First-principles data

1. the reaction Ru(acac)3(g) + [Al(N(CH3)2)3]2(g) → Ru(s) + 2 Al(N(CH3)2)2(acac)(g) + Hacac(g) + 2 CH3NCH2(g) + 1/2 H2(g), Hacac: acetylacetone (enol), acac: acetylacetonate: ωB97M-V with measured sublimation enthalpies (remark: this method missed its lab check) reaction enthalpy at 298 K -0.37 eV